Crystal, Case, Method, Remark, Result
"tetragonal P42/nmc phase of ZrO2 with La (6.25% of cation sites) and Sc (6.25% of cation sites), charge-balanced by vacancies on 3.12% of the O sublattice", "zero external stress, random alloy modelled by one Zr28La2Sc2O62 SQS", r2SCAN+rVV10, "the tetragonal cell is distorted, and is tetragonal only on average", mean Bader charge of La 2.15 e; mean Bader charge of Zr 2.69 e; mean Bader charge of Sc 2.12 e; mean Bader charge of O -1.35 e
La-doped orthorhombic Pbcn HfO2 with 6.25% of cation sites doped and charge-compensating O vacancies on 1.56% of O sites, "epitaxially strained to the (111) plane of the polar phase at +3% biaxial strain, in its own lowest-energy orientation, single Hf30La2O63 SQS", r2SCAN+rVV10, -, mean Bader charge of La 2.16 e; mean Bader charge of Hf 2.73 e; mean Bader charge of O -1.37 e
polar Pca2₁ phase of ZrO2 with 6.25 cat.% La and Cl on 3.12% of anion sites, "zero external stress, random alloy modelled by one Zr30La2O62Cl2 SQS", r2SCAN+rVV10, -, mean Bader charge of La 2.16 e; mean Bader charge of Zr 2.68 e; mean Bader charge of O -1.34 e; mean Bader charge of Cl -0.70 e
polar orthorhombic (Pca21) Hf0.5Zr0.5O2 with La on 3.12% of the cation sites and H on 1.56% of the anion sites, "stress-free, one quasi-random Zr16Hf15LaO63H cell", r2SCAN+rVV10, -, mean Bader charge of La 2.12 e; mean Bader charge of Hf 2.73 e; mean Bader charge of Zr 2.69 e; mean Bader charge of O -1.35 e; mean Bader charge of H -0.62 e